Computed values

According to r2SCAN+rVV10, Fm-3m Pd(100) on I-42d MgGeAs2(110) (remark: this method failed a lab check: work of separation) has an ideal work of separation (W_sep) of 3.10 J m⁻².

At the r2SCAN+rVV10 with HSE06 band edges level, PbO(100) [Pbcm] covered by CoPt(101) [P4/mmm] (remark: this method failed a lab check: a barrier's change between two metals on one substrate) shows a Schottky barrier height for electrons of 0.919 eV and a Schottky barrier height for holes of 1.98 eV.

At the HSE06 + SOC level, the Zn0.125Cd0.875Te/Hg0.3125Mg0.6875S0.375Te0.625 heterojunction on Zn0.25Cd0.75Te(001) shows a band offset CBM(Hg0.3125Mg0.6875S0.375Te0.625) − CBM(Zn0.125Cd0.875Te) of -0.237 eV, a band offset VBM(Zn0.125Cd0.875Te) − VBM(Hg0.3125Mg0.6875S0.375Te0.625) of 0.480 eV, a theoretical bandgap of Zn0.125Cd0.875Te of 1.30 eV and a theoretical bandgap of Hg0.3125Mg0.6875S0.375Te0.625 of 1.55 eV.

At the r2SCAN+rVV10 with HSE06 band edges level, BaSrTi2O6(110) [I4mm] [perovskite (100)] covered by TiAl(110) [P4/mmm] (remark: this method failed a lab check: a barrier's change between two metals on one substrate) shows a Schottky barrier height for electrons of 0.163 eV and a Schottky barrier height for holes of 3.14 eV.

At the r²SCAN level, La2ZrO5 (lanthanum zirconium oxide) (Pnma) shows a magnetization M of 0.00 μ_B/atom.

According to r2SCAN+rVV10 with HSE06 band edges, As2O5(101) [P2_12_12_1] grown on ZnTiO3(0001) [R-3] has a band offset VBM(As2O5) − VBM(ZnTiO3) of -0.247 eV and a band offset CBM(As2O5) − CBM(ZnTiO3) of -1.22 eV.

According to r2SCAN+DMFT at 600 K, CrIrO4 (chromium iridium oxide) (I4_1md) (double counting: following, kelvin: 600) has a relative DMFT spectral weight of the magnetic ions at the poorer gap edge (taken as 0 for no gap or a gap set by a wide band) of 0.00 %.

According to r2SCAN+rVV10 with HSE06 band edges, F-43m CdTe(110) on Fm-3m Li3Sb(110) has a band offset VBM(CdTe) − VBM(Li3Sb) of -1.05 eV and a band offset CBM(CdTe) − CBM(Li3Sb) of -0.792 eV.

According to r2SCAN+rVV10 with HSE06 band edges, SrO2(001) [I4/mmm] grown on InGaP2(001) [P-4m2] [zincblende (100)] has a band offset VBM(SrO2) − VBM(InGaP2) of -1.91 eV and a band offset CBM(SrO2) − CBM(InGaP2) of 1.02 eV.

According to r2SCAN+rVV10, a film of Li2PdO2(001) [Immm] on Zr3GeO8(101) [I-42m] has an ideal work of separation (W_sep) of 1.97 J m⁻², a shortest interatomic distance across the interface of 1.86 Å and an interface dipole of -0.922 eV.

At the r2SCAN+rVV10 with HSE06 band edges level, BaCu4S3(010) [Cmcm] grown on LaOCl(001) [P4/nmm] shows a band offset VBM(BaCu4S3) − VBM(LaOCl) of 4.41 eV and a band offset CBM(BaCu4S3) − CBM(LaOCl) of -0.321 eV.

At the r2SCAN+rVV10 level, a film of Dy(0001) [P6_3/mmc] on BiPO4(10-10) [P3_121] shows a shortest interatomic distance across the interface of 2.18 Å.

At the HSE06 with r2SCAN's spin-orbit shift level, 1L-Mo0.5W0.5Se2/1L-WTe2 shows a theoretical bandgap of WTe2 of 1.14 eV and a theoretical bandgap of Mo0.5W0.5Se2 of 1.76 eV.

At the r2SCAN+rVV10 with HSE06 band edges level, Pr2O2Te(101) [I4/mmm] covered by NbN(100) [Fm-3m] (remark: this method failed a lab check: a barrier's change between two metals on one substrate; 4f levels left out) shows a Schottky barrier height for electrons of 0.772 eV and a Schottky barrier height for holes of 1.47 eV.

According to r2SCAN+rVV10, a film of Ru(10-10) [P6_3/mmc] on TiNiSn(100) [F-43m] has a shortest interatomic distance across the interface of 2.24 Å and an interface dipole of 0.517 eV.

At the r2SCAN+rVV10 with HSE06 band edges level, 1L-HfS3/1L-HfSSe shows a band offset CBM(HfS3) − CBM(HfSSe) of 0.148 eV.

According to r2SCAN+rVV10, a film of Rh(111) [Fm-3m] on WB(001) [I4_1/amd] has an ideal work of separation (W_sep) of 5.47 J m⁻², a shortest interatomic distance across the interface of 2.14 Å and a contact potential of 0.638 eV.

According to r2SCAN+rVV10, a Nb(100) contact to WS2 monolayer (remark: the sheet didn't stay whole) has a work of separation without relaxation of 2.39 J m⁻², an interface distance d of 2.18 Å, a WF of the contact of 3.65 eV and a sheet-induced vacuum level shift of 0.853 eV.

According to r2SCAN+rVV10, a (101)-oriented B2AsP surface (I-42d) (remark: may be polar) has an E_surf of 2.21 J m⁻².

According to r2SCAN+rVV10 with HSE06 band edges, Ba3In2O6(001) [I4/mmm] grown on NaBr(100) [Fm-3m] has a band offset VBM(Ba3In2O6) − VBM(NaBr) of 0.353 eV and a band offset CBM(Ba3In2O6) − CBM(NaBr) of -2.87 eV.

At the r2SCAN+rVV10 level, a film of BaZrO3(100) [Pm-3m] on Cu3TaTe4(100) [P-43m] shows an ideal work of separation (W_sep) of 0.866 J m⁻², a shortest interatomic distance across the interface of 1.84 Å and an interface dipole of -1.09 eV.

According to r2SCAN+rVV10, P63/mmc Re(10-10) on R-3m Sr2NBr(10-14) has a shortest interatomic distance across the interface of 1.90 Å and an interface dipole of 3.14 eV.

According to r2SCAN+rVV10, a film of PdSi(011) [Pnma] on SrGa2Te4(010) [Cccm] (remark: this method failed a lab check: work of separation) has an ideal work of separation (W_sep) of 0.720 J m⁻².

At the r2SCAN+rVV10 with HSE06 band edges level, AgIn5Se8(001) [P-42m] covered by SrPd2(100) [Fd-3m] (remark: this method failed a lab check: a barrier's change between two metals on one substrate) shows a Schottky barrier height for electrons of 0.169 eV and a Schottky barrier height for holes of 1.01 eV.